Computed values

Formula  Space group  Method  Phonon-limited TCR at 300 K (r2SCAN, including any SOC correction) [% per K]
GaHf2C  P63/mmc  Ziman's formula (on r2SCAN's electron-phonon coupling, with PBEsol's spin-orbit correction)  0.372